First-principles data

LaYAl2 [P4/mmm], Cd substituting for Al, 1 in 16 by PBEsol -> DOS near E_F (about ±0.4 eV) 0.546 states/eV per atom
BaPd2Sb2 [P4/nmm], (100) surface, 9.4 Å film by HSE12s (remark: doubtful: it includes the strain energy of another functional's geometry) -> specific surface energy 0.66 J m⁻²